compound & space group & system & method & remark & result \\
\hline
La$_2$NiAl$_4$Ge$_2$ & I4/mmm, no. 139 & - & HSE06 & - & density of states within about 0.4 eV of the Fermi level 0.346 states/eV per atom \\
Cu2CdGeS3Te & Cm & - & WC & - & computed gap between filled and empty levels 0.130 eV \\
NbWB & Cmcm & (001) surface, 7.9 Å film & r²SCAN & - & density of states within about 0.2 eV of the Fermi level 0.592 states/eV per atom \\
ScIn$_2$AlGaN$_5$ & Cm, no. 8 & - & PBEsol & - & mean electron effective mass 0.23 m_e \\
SnGe$_7$Se$_8$ & Pm, no. 6 & neutral Se vacancy (V$_{\mathrm{Se}}$) (site 5 of 8), cell size N$_{atoms}$ = 32 & rVV10 & - & mean outward shift of the defect site's first shell of neighbours -0.353 Å; largest shift of a host atom 0.381 Å \\
Hf$_2$Zr$_{16}$Zn$_3$N$_3$ & P1, no. 1 & pair arrangement: intermediate & HSEsol & doubtful: it includes the strain energy of another functional's geometry & interaction energy of the pair (negative for attraction) 0.054 eV \\
Fe3Ge & Pm-3m & Sn substituting for Fe, 4.17% Sn & PBEsol & - & mean distance from the doped site to its 12 nearest neighbours 2.644 Å; change in volume per atom 2.030 % \\
Au$_2$AgCuIn (11$\bar{2}$0) & R3m, no. 160 & slab thickness = 8.9 Å & r²SCAN+SOC & doubtful & density of states within about 0.2 eV of the Fermi level 0.336 states/eV per atom \\